Simulation summary

C5H8Cl8V2O5 in No. 14 by DD-r2SCANH -> calculated bandgap energy 3.0 eV
PtCo3Pd3Mn in No. 99, lattice parameters set to MnFe3Co3Pt values by DFT-r2SCAN -> magnetic moment per atom 1.3 μ_B/atom
DyHO2 in No. 11 by DFT-PBEsol -> atomic volume 11 Å^3/atom
Zr2W2S5Se3 in No. 156 by r2SCAN+rVV10 -> average DOS within approximately ±0.4 eV of the Fermi level 0.314 states/eV per atom
K2CaI4 in No. 12 by DFT-HSE06 (remark: doubtful: it includes the strain energy of another functional's geometry) -> ΔE_f -1.7 eV/atom
Ti2TaSe4Te2 in No. 156, biaxial ε_∥ = +2%, (0001) plane by rev-vdW-DF2 -> strain energy 7.454 meV per atom, average in-plane stress (σ_xx + σ_yy)/2 (tensile > 0) 2.548 GPa
Ni3Ge4 in No. 166 by optB88-vdW -> average DOS within approximately ±0.2 eV of the Fermi level 0.365 states/eV per atom
ordered Cd0.25Zn0.75O in No. 166, biaxial ε_∥ = +2%, (0001) plane by DFT-PBEsol -> optical transition energy (median) 6.151 eV, strain energy 6.740 meV per atom, average in-plane stress (σ_xx + σ_yy)/2 (tensile > 0) 5.217 GPa